- TiHf$_{4}$Se$_{8}$Te$_{2}$ (P3m1, trigonal): r2SCAN+rVV10 formation energy -1.4 eV/atom
- Cd2SnGeAs4 (Aem2): PET-OMat-S (machine-learned potential) formation energy -0.1 eV/atom
- TaYSrBaO$_{6}$ (I$\bar{4}$, tetragonal): HSE06 formation energy -3.3 eV/atom
- CrSbS$_{2}$ (C2/m, monoclinic): SevenNet-l3i5 (machine-learned potential) formation energy -0.5 eV/atom
- InNi$_{2}$Co$_{2}$U (P$\bar{4}$m2, tetragonal): PBEsol formation energy -0.2 eV/atom
- AlInPSb (P3m1, trigonal): AM05 formation energy -0.1 eV/atom
- Mn3FePt2Ni6 (Pmm2): HSE06 (remark: doubtful: it includes the strain energy of another functional's geometry) formation energy -0.3 eV/atom
- Cu$_{4}$Lu$_{3}$YC$_{4}$ (Cmmm, orthorhombic): PBEsol formation energy -0.2 eV/atom